DFT results

We ran rev-vdW-DF2 on Ga3Al2AsSb4 in R3m (-2.4% uniaxial strain along [0001]) and found that its density of states within about 0.2 eV of the Fermi energy is 0.053 states/eV per atom.
We ran DFT-r2SCAN on ZnCdMn<sub>2</sub>O<sub>4</sub> in I-42m, #121 (remark: not the ground state) and found that its density of states within about 0.2 eV of the Fermi energy is 0.108 states/eV per atom, its spin polarization near the Fermi level is 90.04 %, its isotropic shear modulus μ (Hill approximation) is 23.00 GPa, its VRH Young's modulus is 65.04 GPa, its elastic constant C<sub>11</sub> is 147.7 GPa and its elastic constant C<sub>12</sub> is 122.9 GPa.
We ran DFT-HSE06 on Cd2Si2PSbAs2 in C2 and found that its mass density is 4.910 g/cm3, its ⟨d<sub>NN</sub>⟩ is 2.404 Å, its unit-cell parameter a is 12.42 Å, its b is 5.962 Å, its lattice constant c is 5.991 Å and its β (conventional cell) is 117.1 degrees.
We ran DFT-r2SCAN on BiLi<sub>2</sub>Rb in Fm-3m, #225 and found that its m<sub>e</sub>* is 0.10 mₑ.
When Ru<sub>3</sub>WTa in Cmcm, #63 is calculated with DFT-r2SCAN, the mean atomic volume is 15.3 Å³ per atom.
We ran DFT-r2SCAN on MoAs2 in C2/m (started as C2/m) and found that its density of states within about 0.2 eV of the Fermi energy is 0.327 states/eV per atom, its isotropic shear modulus μ (Hill approximation) is 95.18 GPa, its VRH Young's modulus is 235.8 GPa, its ν<sub>H</sub> is 0.239, its longitudinal wave velocity of the polycrystalline aggregate is 5.883 km s⁻¹ and its transverse elastic wave velocity in the polycrystal is 3.446 km s⁻¹.
When Ba2MgS3 in P-3m1 is calculated with DFT (LDA), the m<sub>e</sub>* is 0.44 mₑ.
We ran DFT-PBEsol on AlNb<sub>2</sub>C MAX phase and found that its enthalpy of formation is -0.59 eV per atom.